First-principles data

r2SCAN+rVV10 with HSE06 band edges predicts that a film of GeSb2Te4 (0001) [R-3m] on CaCd2P2 (0001) [P-3m1] (remark: this method missed its lab check) has a valence band offset Ev(GeSb2Te4) − Ev(CaCd2P2) of -0.16 eV and a conduction band offset Ec(GeSb2Te4) − Ec(CaCd2P2) of -1.66 eV.

r²SCAN predicts that recoil-free γ-ray resonance absorption by gold-197 in CdAu2O4 (#88) has a quadrupolar splitting for Au of 1.29 mm/s, an electric field gradient Vzz at Au of 10.8 ×10²¹ V/m² and an Au-site field-gradient asymmetry parameter of 0.89.